transition-state theory on HSE06-D3(BJ)//r2SCAN+rVV10 run on amorphous SiO2 with 1.4 × 10¹⁴ free OH groups/cm², etch step (*O)3Si(OH) + HF(g) + HF(g) → (*O)3SiF + HF(g) + H2O(g) (HF replacing OH, with a second HF as the proton's relay), initial d(Si-O) = 1.62, 1.64, 1.64, 1.66 Å at the reacting Si, 1.62 Å bond broken, cell area 1.45 nm² (remark: r2SCAN+rVV10 missed its lab check on barriers; one patch of a glass that a learned potential made; one site of one small amorphous model; other bonds change too; the surface is metastable, as it has a lower form) finished: log10 of the rate constant of crossing the barrier in s⁻¹ (from the adsorbed state, 25 °C) = -4.3, log10 of the rate constant of crossing the barrier in s⁻¹ (from the adsorbed state, 250 °C) = 2.4, log10 of the rate constant of crossing the barrier in s⁻¹ (from the adsorbed state, 600 °C) = 6.0